Calculated properties

According to HSE06+D3, CsNdCdTe3 (Cmcm) (remark: 4f levels left out) has a computed electronic band gap of 1.98 eV. According to r²SCAN+U, Ce2FeO5 (Pnma) has a shear modulus of elasticity of 56 GPa and a Young's modulus E of 150 GPa.